Simulation summary

* Sn2Ge4Se2TeS3 [Cm]: MACE-MPA-0 (machine-learned potential) (remark: doubtful: the cell and its end members may not have kept one structure) SnGe$_{2}$SeTe$_{2}$–SnGe$_{2}$SeS$_{2}$ mixing energy (P3m1 endmembers as reference) 4.571 meV atom⁻¹